PBE gives GeO₄Zr [P4/mmm] (in the unit cell of HfZrO₄) a calculated electronic band gap of 0.00 eV.